1. CsGaBr4 (space group Pnma), (100) surface, 12.2 Å film: r²SCAN VBM depth below vacuum 7.02 eV
2. FeZn2 (space group I41/amd), (001) surface, 10.9 Å film: PBEsol+DMFT largest local d moment surviving at long times in the paramagnet 1.827 μ_B, largest instantaneous d-shell magnetic moment 2.185 μ_B
3. R-phase FeBiO3, B replacing Fe, substituted fraction x = 1/8: HSE (remark: doubtful: it includes the strain energy of another functional's geometry) energy of substitution -0.98 eV
4. Ni3ZrGe2 (space group P63/mmc): MGGAC N(E) within ~0.4 eV of EF 0.610 states/eV per atom
5. Ti2Al4Mg2SO11 (space group P1), middle impurity pair: HSE cell length a 7.508 angstrom, unit-cell parameter b 7.650 angstrom, c 7.458 angstrom, minimum S–S separation 3.710 angstrom
6. Rb2VSe5 (space group C2), (001) surface, 9.8 Å film: r²SCAN+rVV10 (remark: not the ground state) magnetic moment per atom 0.00 μ_B/atom
7. Mo2WNbSe8 (space group Cm), neutral Se-site vacancy (site 2 of 8), 24-atom supercell, referenced to the pure elements: HSE (remark: doubtful: it includes the strain energy of another functional's geometry) E_f 3.30 eV
8. (1 1 0) InMgSrBa surface (space group F-43m), film thickness 5.8 Å: vdW-DF (remark: doubtful: it includes the strain energy of another functional's geometry) surface energy σ 0.61 J m⁻²
9. Ga5CoU (space group P4/mmm), neutral antisite U on the Co sublattice, 28-atom supercell, referenced to the pure elements: SevenNet-l3i5 (machine-learned potential) E_f 3.37 eV
10. AlGa5Sb6 (space group Pmm2), Pb replacing Al, substituted fraction x = 1/4: r²SCAN+SOC (remark: doubtful: it includes the strain energy of another functional's geometry) energy of substitution 1.35 eV
11. (1 0 0) SnEuF7 surface (space group P21), film thickness 11.8 Å: r²SCAN magnetic moment per atom 0.67 μ_B/atom
12. Hf4BaS8 (space group R-3m), N replacing S (site 2 of 2), substituted fraction x = 1/16: r²SCAN N(E) within ~0.4 eV of EF 0.291 states/eV per atom
13. (1 0 0) NiCaSb2 surface (space group P4/nmm), film thickness 6.5 Å: r²SCAN surface energy σ 0.79 J m⁻²
14. Rh3Mn2Ge, (010) thin film, thickness ≈ 13 Å, indices referred to the ordered cell, Fe substituted for the outermost Mn: HSEsol theoretical band gap 0.00 eV
15. (0 1 0) Sn2In2Ag5 surface (space group P-1), film thickness 10.2 Å: HSE theoretical band gap 0.00 eV
16. (0 1 0) Sc6Sb3AsSe2 surface (space group C2/m), film thickness 17.7 Å: HSE N(E) within ~0.2 eV of EF 0.316 states/eV per atom
17. (10-10) RuY6Sb2 surface (space group P-62m), film thickness 21.1 Å: HSE12s (remark: doubtful: it includes the strain energy of another functional's geometry) surface energy σ 0.79 J m⁻²
18. Al4GaFe5 (space group P4/mmm): HISS (remark: doubtful) magnetic moment per atom 0.80 μ_B/atom
19. (10-11) Rh6Nb7 surface (space group R-3m), film thickness 8.9 Å: LDA N(E) within ~0.2 eV of EF 1.190 states/eV per atom
20. Y3ScGa2Se6 (space group Cm): r²SCAN N(E) within ~0.4 eV of EF 0.467 states/eV per atom, shear modulus (VRH average) 29.82 GPa, Young's modulus (Voigt–Reuss–Hill average) 75.44 GPa, enthalpy of mixing ΔH_mix from the R3m end members YScSe2 and YGaSe2 29.80 meV atom⁻¹, Poisson's ratio (Voigt–Reuss–Hill average) 0.265, polycrystalline P-wave velocity 4.206 km/s
21. InB2As3 (space group Imm2): HSE theoretical band gap 0.72 eV
22. KNa4CuO2Se (space group P4/mmm): DD-RSH-CAM theoretical widest band gap in the vicinity of the Fermi level 3.923 eV, theoretical E_LUMO − E_HOMO 3.923 eV
23. Cd2HgSeTe2 (space group Cm), neutral Cd vacancy (next to 2 Se and 2 Te), 36-atom cell: HSE theoretical widest band gap in the vicinity of the Fermi level 0.996 eV, theoretical E_LUMO − E_HOMO 0.000 eV
24. alpha-Zn3P2: evGW0@r²SCAN theoretical widest band gap in the vicinity of the Fermi level 1.108 eV, theoretical E_LUMO − E_HOMO 1.108 eV; vs experiment: band gap 1.5 eV (tetragonal, direct)